Relaxed structures from a DFT study of the reaction O-H* + O-Ti(NEtMe)3* → (O)2Ti(NEtMe)2* + HNEtMe (later ligand exchange; following O-H* + Ti(NEtMe)4 → O-Ti(NEtMe)3* + HNEtMe; the grafted Ti is bonded to one O of the surface) on hydroxylated anatase TiO2(001), with 4.7 terminal OH per nm²

They can include metastable forms and reference structures, such as a clean host or a free molecule. Learned potentials proposed many of the starting structures, and made any amorphous part.

A slab (C9H35N3O78Ti37), relaxed in r2SCAN+rVV10 with the first 63 atoms held:
162
Lattice="11.3252 0 0 0 11.3252 0 0 0 30" pbc="T T F"
H 8.209 0.358 6
H 1.219 0.565 6.51
H 5.074 3.08 6.616
O 7.602 0.597 6.709
H 11.316 2.146 6.725
O 0.296 0.587 6.818
O 3.492 0.589 6.821
H 3.692 1.567 6.768
H 7.426 2.144 6.76
O 11.254 3.138 6.787
O 4.137 3.077 6.883
O 7.269 3.125 6.881
O 0.017 5.879 7.621
O 3.733 5.895 7.627
O 7.56 5.909 7.598
O 11.28 9.149 7.622
O 3.805 9.166 7.598
O 7.571 9.197 7.658
Ti 11.31 4.165 8.206
Ti 3.755 10.856 8.22
Ti 7.536 10.867 8.233
Ti 3.772 4.221 8.28
Ti 7.527 4.213 8.252
Ti 11.322 10.812 8.269
Ti -0.001 7.499 8.414
Ti 3.772 7.538 8.405
Ti 7.549 7.511 8.417
O 5.666 11.151 8.643
O 1.909 3.917 8.657
O 9.411 4.004 8.693
O 9.453 11.131 8.65
O 5.644 4.198 8.778
O 5.663 7.532 8.775
O 9.434 7.519 8.785
O 1.884 7.566 8.78
O 1.871 10.9 8.752
O 3.765 3.738 10.233
O 7.541 3.722 10.218
O 11.323 3.737 10.187
O 7.551 11.246 10.197
O 11.315 11.25 10.237
O 3.781 11.277 10.204
O 3.774 7.502 10.328
O 7.546 7.479 10.333
O 11.324 7.494 10.337
Ti 1.874 3.714 10.639
Ti 9.431 3.734 10.633
Ti 5.655 11.305 10.639
Ti 9.438 11.298 10.65
Ti 5.659 3.75 10.664
Ti 1.887 7.501 10.727
Ti 5.658 7.518 10.728
Ti 9.437 7.509 10.728
Ti 1.89 11.271 10.658
O 1.876 1.839 11.058
O 5.665 1.846 11.059
O 9.434 1.844 11.06
O 1.883 5.615 11.093
O 5.657 5.631 11.125
O 9.435 5.617 11.103
O 1.894 9.389 11.119
O 5.66 9.404 11.093
O 9.427 9.398 11.096
O 5.635 11.282 12.598
O 9.434 11.3 12.638
O 1.86 3.719 12.67
O 5.662 3.724 12.697
O 9.445 3.727 12.679
O 1.898 7.499 12.696
O 5.656 7.518 12.692
O 9.421 7.521 12.67
O 1.9 11.292 12.651
Ti 1.902 9.405 13.045
Ti 5.647 9.409 13.037
Ti 9.428 9.419 13.028
Ti 1.878 1.845 13.111
Ti 5.643 1.829 13.069
Ti 9.443 1.867 13.097
Ti 1.897 5.587 13.112
Ti 5.649 5.597 13.131
Ti 9.426 5.609 13.091
O 7.54 9.423 13.433
O 11.323 9.418 13.417
O 7.55 1.82 13.501
O 3.764 1.856 13.526
O 7.552 5.604 13.546
O 11.323 5.64 13.516
O 3.775 9.395 13.453
O 11.314 1.825 13.55
O 3.763 5.588 13.563
O 5.665 1.345 14.943
O 9.452 6.015 15.001
O 1.88 9.45 14.989
O 5.661 9.439 14.997
O 9.436 9.407 14.973
O 1.89 1.631 15.078
O 9.404 1.712 15.097
O 1.833 5.829 15.107
O 5.688 5.898 15.078
Ti 11.322 9.451 15.328
Ti 7.531 1.38 15.442
Ti 3.771 9.4 15.398
Ti 7.544 9.412 15.355
Ti 3.793 1.376 15.494
Ti 11.321 1.459 15.548
Ti 7.56 6.102 15.509
Ti 11.318 6.13 15.458
Ti 3.781 6.06 15.565
O 0.03 7.797 16.115
O 11.289 11.08 16.14
O 3.74 7.799 16.216
O 7.558 7.789 16.167
O 3.737 11.038 16.211
O 7.606 11.054 16.153
O 4.109 2.513 16.824
O 7.085 2.564 16.79
H 3.985 3.546 16.83
H 7.567 4.049 16.901
O 3.771 4.956 16.855
O 7.832 5.015 16.906
O 0.025 2.497 16.979
H 6.12 2.583 16.958
O 10.949 5.101 17.008
H 9.975 5.01 17.056
H 2.404 4.805 17.902
H 2.262 1.755 18.108
H 0.938 6.684 18.166
Ti 0.186 3.548 18.493
H 1.409 0.315 18.67
H 2.603 6.889 18.74
H 8.805 2.213 18.807
N 1.89 4.897 18.805
H 9.469 6.586 18.842
C 1.661 6.36 18.909
C 1.834 1.277 18.99
H 7.84 3.639 19.172
N 9.923 3.87 19.415
C 8.723 3.069 19.476
N 0.819 2.121 19.597
H 3.172 3.437 19.573
H 3.82 5.071 19.613
H 8.056 5.906 19.639
H 2.67 1.074 19.669
C 2.921 4.472 19.797
C 9.093 6.204 19.792
H 1.281 6.616 19.896
C 9.943 5.036 20.284
H 10.925 0.634 20.423
H 10.983 5.374 20.391
H 8.559 2.7 20.499
H 9.115 7.015 20.523
C 0.187 1.508 20.753
H 10.804 2.226 21.169
C 2.469 4.611 21.236
H 9.627 4.73 21.293
H 1.531 4.079 21.402
H 1.779 0.228 21.526
H 2.343 5.652 21.535
C 1.148 1.054 21.851
H 3.221 4.174 21.894
H 1.796 1.872 22.171
H 0.577 0.713 22.717

A slab (C9H35N3O78Ti37), relaxed in r2SCAN+rVV10 with the first 63 atoms held:
162
Lattice="11.3252 0 0 0 11.3252 0 0 0 30" pbc="T T F"
H 8.209 0.358 6
H 1.219 0.565 6.51
H 5.074 3.08 6.616
O 7.602 0.597 6.709
H 11.316 2.146 6.725
O 0.296 0.587 6.818
O 3.492 0.589 6.821
H 3.692 1.567 6.768
H 7.426 2.144 6.76
O 11.254 3.138 6.787
O 4.137 3.077 6.883
O 7.269 3.125 6.881
O 0.017 5.879 7.621
O 3.733 5.895 7.627
O 7.56 5.909 7.598
O 11.28 9.149 7.622
O 3.805 9.166 7.598
O 7.571 9.197 7.658
Ti 11.31 4.165 8.206
Ti 3.755 10.856 8.22
Ti 7.536 10.867 8.233
Ti 3.772 4.221 8.28
Ti 7.527 4.213 8.252
Ti 11.322 10.812 8.269
Ti -0.001 7.499 8.414
Ti 3.772 7.538 8.405
Ti 7.549 7.511 8.417
O 5.666 11.151 8.643
O 1.909 3.917 8.657
O 9.411 4.004 8.693
O 9.453 11.131 8.65
O 5.644 4.198 8.778
O 5.663 7.532 8.775
O 9.434 7.519 8.785
O 1.884 7.566 8.78
O 1.871 10.9 8.752
O 3.765 3.738 10.233
O 7.541 3.722 10.218
O 11.323 3.737 10.187
O 7.551 11.246 10.197
O 11.315 11.25 10.237
O 3.781 11.277 10.204
O 3.774 7.502 10.328
O 7.546 7.479 10.333
O 11.324 7.494 10.337
Ti 1.874 3.714 10.639
Ti 9.431 3.734 10.633
Ti 5.655 11.305 10.639
Ti 9.438 11.298 10.65
Ti 5.659 3.75 10.664
Ti 1.887 7.501 10.727
Ti 5.658 7.518 10.728
Ti 9.437 7.509 10.728
Ti 1.89 11.271 10.658
O 1.876 1.839 11.058
O 5.665 1.846 11.059
O 9.434 1.844 11.06
O 1.883 5.615 11.093
O 5.657 5.631 11.125
O 9.435 5.617 11.103
O 1.894 9.389 11.119
O 5.66 9.404 11.093
O 9.427 9.398 11.096
O 1.906 11.291 12.649
O 5.637 11.28 12.592
O 9.436 11.301 12.638
O 1.861 3.721 12.671
O 5.664 3.726 12.697
O 9.445 3.729 12.679
O 1.895 7.498 12.698
O 5.654 7.517 12.695
O 9.421 7.523 12.671
Ti 1.903 9.405 13.045
Ti 5.647 9.408 13.038
Ti 9.428 9.42 13.028
Ti 1.888 1.845 13.105
Ti 5.65 1.827 13.062
Ti 9.449 1.868 13.096
Ti 1.892 5.587 13.118
Ti 5.646 5.596 13.136
Ti 9.421 5.61 13.091
O -0.001 9.427 13.418
O 7.54 9.431 13.434
O 7.554 1.827 13.497
O 11.32 1.828 13.544
O 3.773 1.863 13.517
O 7.547 5.61 13.548
O 11.318 5.64 13.527
O 3.775 9.399 13.456
O 3.758 5.591 13.574
O 5.671 1.305 14.925
O 9.445 6.015 15
O 1.88 9.448 14.991
O 5.662 9.441 14.998
O 9.437 9.408 14.974
O 1.904 1.608 15.063
O 9.41 1.71 15.094
O 1.823 5.812 15.12
O 5.685 5.879 15.091
Ti 11.322 9.453 15.328
Ti 7.533 1.385 15.433
Ti 3.773 9.399 15.401
Ti 7.544 9.423 15.356
Ti 3.805 1.369 15.48
Ti 0.008 1.457 15.532
Ti 7.555 6.107 15.514
Ti 11.307 6.12 15.471
Ti 3.774 6.051 15.578
O 0.027 7.791 16.105
O 11.289 11.081 16.145
O 3.74 7.792 16.214
O 7.552 7.793 16.161
O 3.741 11.033 16.216
O 7.614 11.061 16.159
O 7.054 2.604 16.734
O 4.152 2.535 16.773
H 3.991 3.571 16.813
O 0.075 2.531 16.93
H 6.082 2.628 16.88
H 7.575 4.078 16.914
O 3.756 4.954 16.878
O 7.857 5.038 16.93
O 10.879 5.122 17.042
H 9.901 5.034 17.058
H 2.371 4.769 17.941
H 2.418 1.931 18.14
H 0.983 6.726 18.066
H 1.55 0.444 18.489
Ti 0.114 3.563 18.468
H 9.463 1.713 18.661
H 2.647 6.864 18.656
N 1.827 4.923 18.816
C 1.673 6.4 18.836
C 1.921 1.375 18.935
H 7.996 2.667 18.874
H 10.144 6.432 19.196
C 8.986 2.466 19.292
N 9.78 3.686 19.346
N 0.847 2.154 19.533
H 8.14 4.961 19.477
H 2.687 1.116 19.679
H 3.066 3.483 19.694
H 3.702 5.122 19.745
H 1.29 6.726 19.799
C 2.795 4.52 19.878
C 9.067 4.751 20.029
H 10.507 0.04 20.067
C 9.874 6.024 20.172
H 8.861 2.039 20.297
H 0.793 10.832 20.551
H 10.787 5.846 20.746
H 9.291 6.781 20.698
C 11.301 0.184 20.801
C 0.44 1.64 20.826
H 8.768 4.386 21.024
H 10.967 2.278 21.213
C 2.246 4.682 21.281
H 1.298 4.153 21.39
H 1.284 1.723 21.532
H 2.094 5.728 21.55
H 10.92 11.224 21.784
H 2.95 4.261 21.999

A slab (C9H35N3O78Ti37), relaxed in r2SCAN+rVV10 with the first 63 atoms held:
162
Lattice="11.3252 0 0 0 11.3252 0 0 0 30" pbc="T T F"
H 8.209 0.358 6
H 1.219 0.565 6.51
H 5.074 3.08 6.616
O 7.602 0.597 6.709
H 11.316 2.146 6.725
O 0.296 0.587 6.818
O 3.492 0.589 6.821
H 3.692 1.567 6.768
H 7.426 2.144 6.76
O 11.254 3.138 6.787
O 4.137 3.077 6.883
O 7.269 3.125 6.881
O 0.017 5.879 7.621
O 3.733 5.895 7.627
O 7.56 5.909 7.598
O 11.28 9.149 7.622
O 3.805 9.166 7.598
O 7.571 9.197 7.658
Ti 11.31 4.165 8.206
Ti 3.755 10.856 8.22
Ti 7.536 10.867 8.233
Ti 3.772 4.221 8.28
Ti 7.527 4.213 8.252
Ti 11.322 10.812 8.269
Ti -0.001 7.499 8.414
Ti 3.772 7.538 8.405
Ti 7.549 7.511 8.417
O 5.666 11.151 8.643
O 1.909 3.917 8.657
O 9.411 4.004 8.693
O 9.453 11.131 8.65
O 5.644 4.198 8.778
O 5.663 7.532 8.775
O 9.434 7.519 8.785
O 1.884 7.566 8.78
O 1.871 10.9 8.752
O 3.765 3.738 10.233
O 7.541 3.722 10.218
O 11.323 3.737 10.187
O 7.551 11.246 10.197
O 11.315 11.25 10.237
O 3.781 11.277 10.204
O 3.774 7.502 10.328
O 7.546 7.479 10.333
O 11.324 7.494 10.337
Ti 1.874 3.714 10.639
Ti 9.431 3.734 10.633
Ti 5.655 11.305 10.639
Ti 9.438 11.298 10.65
Ti 5.659 3.75 10.664
Ti 1.887 7.501 10.727
Ti 5.658 7.518 10.728
Ti 9.437 7.509 10.728
Ti 1.89 11.271 10.658
O 1.876 1.839 11.058
O 5.665 1.846 11.059
O 9.434 1.844 11.06
O 1.883 5.615 11.093
O 5.657 5.631 11.125
O 9.435 5.617 11.103
O 1.894 9.389 11.119
O 5.66 9.404 11.093
O 9.427 9.398 11.096
O 1.903 11.292 12.65
O 5.637 11.282 12.597
O 9.433 11.301 12.637
O 1.862 3.72 12.67
O 5.664 3.725 12.696
O 9.444 3.729 12.678
O 1.899 7.499 12.696
O 5.656 7.518 12.693
O 9.423 7.521 12.671
Ti 1.903 9.405 13.044
Ti 5.648 9.409 13.036
Ti 9.429 9.419 13.028
Ti 1.881 1.845 13.111
Ti 5.645 1.829 13.068
Ti 9.442 1.867 13.097
Ti 1.9 5.587 13.114
Ti 5.65 5.596 13.132
Ti 9.428 5.608 13.091
O -0.001 9.424 13.415
O 7.541 9.425 13.431
O 7.549 1.823 13.502
O 11.314 1.828 13.546
O 3.767 1.859 13.525
O -0.001 5.643 13.519
O 7.552 5.609 13.546
O 3.776 9.398 13.453
O 3.764 5.59 13.567
O 5.667 1.343 14.942
O 9.453 5.998 15.005
O 1.881 9.447 14.988
O 5.661 9.435 14.996
O 9.437 9.403 14.972
O 1.893 1.619 15.072
O 9.402 1.707 15.093
O 1.834 5.815 15.112
O 5.689 5.884 15.084
Ti 11.323 9.45 15.326
Ti 7.532 1.379 15.445
Ti 3.772 9.397 15.397
Ti 7.544 9.41 15.353
Ti 3.796 1.374 15.493
Ti 11.319 1.455 15.54
Ti 7.561 6.096 15.512
Ti 11.319 6.122 15.46
Ti 3.782 6.054 15.573
O 0.033 7.79 16.105
O 11.288 11.076 16.14
O 3.74 7.795 16.214
O 7.558 7.784 16.161
O 3.741 11.034 16.209
O 7.606 11.051 16.151
O 4.106 2.511 16.822
O 7.083 2.564 16.792
H 3.979 3.542 16.839
H 7.564 4.052 16.908
O 3.771 4.959 16.871
O 7.84 5.015 16.917
O 0.031 2.512 16.951
H 6.117 2.584 16.961
H 9.968 4.995 17.045
O 10.942 5.104 17.026
H 2.089 1.516 17.898
H 2.451 4.84 17.948
H 1.037 6.728 18.061
Ti 0.222 3.561 18.472
H 1.354 0.186 18.8
N 1.89 4.939 18.825
C 1.819 1.177 18.895
H 8.121 3.107 18.868
C 1.635 6.398 18.905
H 2.587 6.937 18.891
H 9.34 1.913 19.273
H 8.631 5.498 19.3
N 9.976 3.883 19.446
H 2.755 1.062 19.453
N 0.91 2.118 19.53
H 10.324 5.954 19.483
C 8.924 2.879 19.577
H 3.106 3.494 19.717
H 3.78 5.125 19.724
C 9.57 5.232 19.801
H 1.102 6.639 19.823
C 2.864 4.543 19.882
H 11.111 0.782 20.688
C 0.454 1.649 20.831
H 9.438 5.343 20.883
H 7.592 1.961 20.989
C 8.325 2.77 20.976
H 11.18 2.441 21.279
H 7.807 3.688 21.258
C 2.33 4.758 21.284
H 1.36 4.273 21.412
H 2.074 0.335 21.475
H 2.224 5.816 21.525
H 9.082 2.557 21.731
C 1.563 1.241 21.799
H 2.307 2.032 21.903
H 3.02 4.328 22.011
H 1.133 1.046 22.783

A slab (C9H35N3O78Ti37), relaxed in r2SCAN+rVV10 with the first 63 atoms held:
162
Lattice="11.3252 0 0 0 11.3252 0 0 0 30" pbc="T T F"
H 8.209 0.358 6
H 1.219 0.565 6.51
H 5.074 3.08 6.616
O 7.602 0.597 6.709
H 11.316 2.146 6.725
O 0.296 0.587 6.818
O 3.492 0.589 6.821
H 3.692 1.567 6.768
H 7.426 2.144 6.76
O 11.254 3.138 6.788
O 4.137 3.077 6.883
O 7.269 3.125 6.881
O 0.017 5.879 7.621
O 3.733 5.895 7.627
O 7.56 5.909 7.598
O 11.28 9.149 7.622
O 3.805 9.166 7.598
O 7.571 9.197 7.658
Ti 11.31 4.165 8.206
Ti 3.755 10.856 8.22
Ti 7.536 10.867 8.233
Ti 3.772 4.221 8.28
Ti 7.527 4.213 8.252
Ti 11.322 10.812 8.269
Ti -0.001 7.499 8.414
Ti 3.772 7.538 8.405
Ti 7.549 7.511 8.417
O 9.453 11.131 8.65
O 5.666 11.151 8.643
O 1.91 3.917 8.657
O 9.411 4.004 8.693
O 5.644 4.198 8.778
O 5.663 7.532 8.775
O 9.434 7.519 8.785
O 1.884 7.566 8.78
O 1.871 10.9 8.752
O 3.765 3.738 10.233
O 7.541 3.722 10.218
O 11.323 3.737 10.187
O 7.551 11.246 10.197
O 11.315 11.25 10.237
O 3.781 11.277 10.204
O 3.774 7.502 10.328
O 7.546 7.479 10.333
O 11.324 7.494 10.337
Ti 1.874 3.714 10.639
Ti 9.431 3.734 10.633
Ti 5.655 11.305 10.639
Ti 9.438 11.298 10.65
Ti 5.659 3.75 10.664
Ti 1.887 7.501 10.727
Ti 5.658 7.518 10.728
Ti 9.437 7.51 10.728
Ti 1.89 11.271 10.658
O 1.876 1.839 11.058
O 5.665 1.846 11.06
O 9.434 1.844 11.06
O 1.883 5.615 11.093
O 5.657 5.632 11.125
O 9.435 5.617 11.103
O 1.894 9.389 11.119
O 5.66 9.404 11.093
O 9.427 9.398 11.096
O 5.653 11.285 12.602
O 9.451 11.296 12.641
O 1.87 3.723 12.674
O 5.67 3.723 12.693
O 9.428 3.725 12.68
O 1.894 7.514 12.662
O 5.652 7.516 12.698
O 9.429 7.507 12.688
O 1.866 11.295 12.66
Ti 1.881 9.414 13.04
Ti 5.654 9.409 13.029
Ti 9.438 9.415 13.031
Ti 5.651 1.827 13.075
Ti 1.86 1.859 13.119
Ti 9.448 1.863 13.11
Ti 1.888 5.613 13.085
Ti 5.668 5.587 13.124
Ti 9.428 5.597 13.121
O 3.767 9.428 13.435
O 7.546 9.409 13.416
O 11.322 9.377 13.435
O 3.761 1.846 13.524
O 7.557 1.824 13.512
O 3.778 5.61 13.528
O 11.322 5.606 13.529
O 11.313 1.843 13.575
O 7.539 5.624 13.577
O 5.664 1.389 14.952
O 1.896 6.091 14.964
O 1.882 9.379 14.996
O 5.658 9.434 14.975
O 9.433 9.415 14.979
O 1.891 1.673 15.097
O 9.41 1.667 15.111
O 5.629 5.778 15.119
O 9.454 5.837 15.074
Ti 7.542 9.381 15.333
Ti 3.77 9.416 15.357
Ti 11.32 9.376 15.359
Ti 3.787 1.401 15.486
Ti 7.534 1.37 15.46
Ti 0.012 6.069 15.479
Ti 3.762 6.097 15.476
Ti 11.321 1.417 15.595
Ti 7.552 6.038 15.56
O 3.82 7.768 16.137
O 7.536 7.753 16.131
O 0.01 11.033 16.143
O 7.555 11.029 16.119
O 11.289 7.755 16.169
O 3.738 11.046 16.163
O 4.135 2.512 16.845
O 0.329 4.895 16.781
O 7.13 2.493 16.868
H 3.852 3.472 16.922
H 0.129 3.921 16.896
O 3.341 4.941 16.857
H 6.167 2.531 17.046
H 7.516 4.036 17.038
H 2.377 4.885 17.01
O 7.605 5.027 17
O 11.313 2.361 17.1
H 9.286 10.896 17.814
H 8.964 1.247 18.234
H 1.852 0.251 18.299
H 9.597 5.437 18.503
H 3.366 1.094 18.598
C 9.174 0.255 18.666
H 7.068 11.208 18.874
Ti 11.282 1.967 19.029
C 2.452 0.737 19.078
H 10.971 9.637 19.086
H 0.57 4.555 19.223
H 10.685 6.642 19.204
N 10.434 0.326 19.39
C 10.111 5.737 19.416
H 3.173 4.163 19.55
C 7.965 11.161 19.495
N 1.704 1.815 19.706
H 4.304 2.818 19.681
H 2.721 11.29 19.812
C 11.04 4.633 19.908
H 8.067 10.137 19.857
C 10.9 10.383 19.894
N 10.416 3.319 20.016
C 3.559 3.398 20.226
H 9.357 5.985 20.166
H 0.558 10.497 20.349
H 7.825 0.492 20.354
H 8.412 3.81 20.496
C 2.428 2.517 20.749
H 10.225 9.975 20.655
C 9.279 3.278 20.908
H 0.134 4.915 20.888
H 8.992 2.244 21.091
H 4.063 3.898 21.056
H 1.713 3.128 21.305
H 2.835 1.78 21.458
H 9.525 3.742 21.873

A slab (C6H26N2O78Ti37), relaxed in r2SCAN+rVV10 with the first 63 atoms held:
149
Lattice="11.3252 0 0 0 11.3252 0 0 0 30" pbc="T T F"
H 8.209 0.358 6
H 1.219 0.565 6.51
H 5.074 3.08 6.616
O 7.602 0.597 6.709
H 11.316 2.146 6.725
O 0.296 0.587 6.818
O 3.492 0.589 6.821
H 3.692 1.567 6.768
H 7.426 2.144 6.76
O 11.254 3.138 6.788
O 4.137 3.077 6.883
O 7.269 3.125 6.881
O 0.017 5.879 7.621
O 3.733 5.895 7.627
O 7.56 5.909 7.598
O 11.28 9.149 7.622
O 3.805 9.166 7.598
O 7.571 9.197 7.658
Ti 11.31 4.165 8.206
Ti 3.755 10.856 8.22
Ti 7.536 10.867 8.233
Ti 3.772 4.221 8.28
Ti 7.527 4.213 8.252
Ti 11.322 10.812 8.269
Ti -0.001 7.499 8.414
Ti 3.772 7.538 8.405
Ti 7.549 7.511 8.417
O 9.453 11.131 8.65
O 5.666 11.151 8.643
O 1.91 3.917 8.657
O 9.411 4.004 8.693
O 5.644 4.198 8.778
O 5.663 7.532 8.775
O 9.434 7.519 8.785
O 1.884 7.566 8.78
O 1.871 10.9 8.752
O 3.765 3.738 10.233
O 7.541 3.722 10.218
O 11.323 3.737 10.187
O 7.551 11.246 10.197
O 11.315 11.25 10.237
O 3.781 11.277 10.204
O 3.774 7.502 10.328
O 7.546 7.479 10.333
O 11.324 7.494 10.337
Ti 1.874 3.714 10.639
Ti 9.431 3.734 10.633
Ti 5.655 11.305 10.639
Ti 9.438 11.298 10.65
Ti 5.659 3.75 10.664
Ti 1.887 7.501 10.727
Ti 5.658 7.518 10.728
Ti 9.437 7.51 10.728
Ti 1.89 11.271 10.658
O 1.876 1.839 11.058
O 5.665 1.846 11.06
O 9.434 1.844 11.06
O 1.883 5.615 11.093
O 5.657 5.632 11.125
O 9.435 5.617 11.103
O 1.894 9.389 11.119
O 5.66 9.404 11.093
O 9.427 9.398 11.096
O 5.644 11.287 12.607
O 9.434 11.299 12.637
O 1.85 3.714 12.672
O 5.675 3.718 12.698
O 9.446 3.721 12.677
O 1.911 7.504 12.684
O 5.652 7.519 12.691
O 9.41 7.516 12.678
O 1.907 11.292 12.651
Ti 1.911 9.406 13.038
Ti 5.647 9.411 13.034
Ti 9.421 9.415 13.023
Ti 5.656 1.837 13.078
Ti 1.894 1.854 13.102
Ti 9.441 1.869 13.091
Ti 1.902 5.6 13.114
Ti 5.644 5.603 13.141
Ti 9.418 5.606 13.105
O 0.001 9.384 13.4
O 7.538 9.406 13.426
O 3.77 1.839 13.529
O 7.568 1.802 13.518
O 11.316 1.779 13.549
O 11.312 5.632 13.511
O 3.778 9.381 13.454
O 3.765 5.552 13.56
O 7.544 5.591 13.565
O 5.678 1.447 14.977
O 1.848 5.956 15.041
O 9.442 5.969 15.03
O 1.881 9.478 14.985
O 5.662 9.486 14.996
O 9.436 9.459 14.962
O 1.888 1.702 15.085
O 9.43 1.788 15.128
O 5.664 5.942 15.07
Ti 7.543 9.435 15.347
Ti 11.324 9.456 15.299
Ti 11.309 6.178 15.442
Ti 3.774 9.42 15.398
Ti 3.797 1.413 15.512
Ti 7.552 1.419 15.476
Ti 0.009 1.455 15.518
Ti 7.544 6.113 15.531
Ti 3.762 6.08 15.576
O 11.323 7.845 16.117
O 7.617 11.09 16.145
O 11.294 11.112 16.093
O 3.749 7.832 16.221
O 7.561 7.823 16.154
O 3.738 11.076 16.2
H 3.965 3.556 16.841
O 4.074 2.528 16.875
O 7.146 2.548 16.892
O 3.688 4.978 16.867
H 7.499 4.088 16.977
O 7.63 5.077 16.961
O 11.246 5.194 16.965
O 0.091 2.364 17.119
H 6.186 2.559 17.072
Ti 0.024 3.835 18.081
H 2.547 4.358 18.123
H 9.341 1.371 18.347
H 1.617 6.42 18.588
H 2.725 1.751 18.671
N 1.904 4.36 18.942
H 8.605 5.491 19.314
H 10.296 5.984 19.312
C 9.325 1.488 19.43
H 8.022 3.194 19.433
N 9.982 3.892 19.365
C 1.935 5.768 19.4
H 1.196 1.728 19.57
C 2.256 1.99 19.625
C 9.593 5.254 19.723
H 2.951 6.043 19.691
H 8.559 0.818 19.824
H 10.291 1.164 19.825
C 9.008 2.914 19.829
C 2.453 3.45 19.978
H 3.517 3.677 20.103
H 1.268 5.889 20.255
H 2.706 1.362 20.394
H 9.574 5.376 20.813
H 8.94 2.993 20.925
H 1.948 3.694 20.917

A slab (C6H26N2O78Ti37), relaxed in r2SCAN+rVV10 with the first 63 atoms held:
149
Lattice="11.3252 0 0 0 11.3252 0 0 0 30" pbc="T T F"
H 8.209 0.358 6
H 1.219 0.565 6.51
H 5.074 3.08 6.616
O 7.602 0.597 6.709
H 11.316 2.146 6.725
O 0.296 0.587 6.818
O 3.492 0.589 6.821
H 3.692 1.567 6.768
H 7.426 2.144 6.76
O 11.254 3.138 6.788
O 4.137 3.077 6.883
O 7.269 3.125 6.881
O 0.017 5.879 7.621
O 3.733 5.895 7.627
O 7.56 5.909 7.598
O 11.28 9.149 7.622
O 3.805 9.166 7.598
O 7.571 9.197 7.658
Ti 11.31 4.165 8.206
Ti 3.755 10.856 8.22
Ti 7.536 10.867 8.233
Ti 3.772 4.221 8.28
Ti 7.527 4.213 8.252
Ti 11.322 10.812 8.269
Ti -0.001 7.499 8.414
Ti 3.772 7.538 8.405
Ti 7.549 7.511 8.417
O 9.453 11.131 8.65
O 5.666 11.151 8.643
O 1.91 3.917 8.657
O 9.411 4.004 8.693
O 5.644 4.198 8.778
O 5.663 7.532 8.775
O 9.434 7.519 8.785
O 1.884 7.566 8.78
O 1.871 10.9 8.752
O 3.765 3.738 10.233
O 7.541 3.722 10.218
O 11.323 3.737 10.187
O 7.551 11.246 10.197
O 11.315 11.25 10.237
O 3.781 11.277 10.204
O 3.774 7.502 10.328
O 7.546 7.479 10.333
O 11.324 7.494 10.337
Ti 1.874 3.714 10.639
Ti 9.431 3.734 10.633
Ti 5.655 11.305 10.639
Ti 9.438 11.298 10.65
Ti 5.659 3.75 10.664
Ti 1.887 7.501 10.727
Ti 5.658 7.518 10.728
Ti 9.437 7.51 10.728
Ti 1.89 11.271 10.658
O 1.876 1.839 11.058
O 5.665 1.846 11.06
O 9.434 1.844 11.06
O 1.883 5.615 11.093
O 5.657 5.632 11.125
O 9.435 5.617 11.103
O 1.894 9.389 11.119
O 5.66 9.404 11.093
O 9.427 9.398 11.096
O 1.908 11.291 12.649
O 5.644 11.288 12.611
O 9.43 11.299 12.636
O 1.851 3.714 12.673
O 5.675 3.719 12.698
O 9.443 3.721 12.677
O 1.909 7.503 12.685
O 5.65 7.518 12.691
O 9.412 7.516 12.679
Ti 1.911 9.406 13.037
Ti 5.646 9.412 13.033
Ti 9.421 9.416 13.021
Ti 5.654 1.839 13.082
Ti 1.896 1.852 13.1
Ti 9.439 1.869 13.09
Ti 1.901 5.599 13.115
Ti 5.642 5.603 13.142
Ti 9.418 5.606 13.107
O 0 9.389 13.397
O 7.537 9.402 13.424
O 3.77 1.836 13.53
O 7.567 1.798 13.521
O 11.315 1.778 13.543
O 11.312 5.633 13.514
O 3.777 9.381 13.451
O 3.764 5.554 13.561
O 7.544 5.594 13.567
O 5.677 1.476 14.991
O 1.846 5.949 15.045
O 9.444 5.957 15.036
O 1.881 9.483 14.984
O 5.662 9.485 14.994
O 9.434 9.462 14.96
O 1.886 1.69 15.077
O 9.43 1.791 15.127
O 5.662 5.936 15.073
Ti 7.543 9.432 15.343
Ti 11.323 9.461 15.296
Ti 11.31 6.181 15.448
Ti 3.774 9.42 15.394
Ti 3.793 1.413 15.518
Ti 7.555 1.42 15.48
Ti 0.009 1.452 15.51
Ti 7.544 6.108 15.533
Ti 3.759 6.08 15.581
O 11.319 7.85 16.109
O 7.614 11.089 16.139
O 11.289 11.112 16.097
O 3.75 7.833 16.216
O 7.562 7.82 16.15
O 3.745 11.074 16.198
H 3.935 3.548 16.849
O 4.029 2.522 16.891
O 7.175 2.535 16.92
O 3.683 4.987 16.88
H 7.51 4.083 16.989
O 7.627 5.073 16.964
O 11.246 5.23 16.995
O 0.111 2.371 17.102
H 6.219 2.543 17.11
Ti 0.02 3.837 18.066
H 2.537 4.428 18.113
H 9.478 1.276 18.432
N 1.913 4.225 18.925
H 2.433 2.213 18.962
H 1.432 6.26 19.121
H 4.53 3.58 19.316
H 10.195 5.966 19.337
N 10.023 3.86 19.402
H 8.541 5.365 19.397
C 9.568 1.416 19.509
H 8.128 3.009 19.583
C 2.466 3.055 19.656
C 1.884 5.469 19.72
H 10.602 1.202 19.795
C 9.556 5.192 19.771
C 9.155 2.814 19.923
H 8.925 0.681 19.996
H 2.893 5.784 19.988
C 3.892 3.257 20.14
H 4.282 2.311 20.516
H 1.793 2.841 20.492
H 1.294 5.313 20.624
H 3.956 3.99 20.945
H 9.564 5.314 20.862
H 9.145 2.896 21.02
